Computed values

formula, symmetry, system, theory, average nearest-neighbor distance ⟨dNN⟩ [angstrom], shortest bond length from Re to its first coordination sphere [angstrom], distance from Re to its farthest first-shell neighbor [angstrom]
rhombohedral ReAg2Cl6, #148, "-2.4% biaxial strain in the (0001) plane, other dimensions held", rev-vdW-DF2, 2.399, 2.362, 2.362